Simulation summary

With GGA-PBEsol, we obtain for H_i at the NiAl(110)/w-AlN(000-1) (N-terminated) commensurate interface (interfacial solute density of one atom per 0.93 nm², 8:11 surface cells in coincidence at 12.4°, AlN side strained by 3.7% and -2.7%) (remark: not checked against measurements; an idealized interface, with no sites tried inside the AlN) a segregation energy from an interstitial site in bulk NiAl (negative if bound) (most stable site) of -0.81 eV.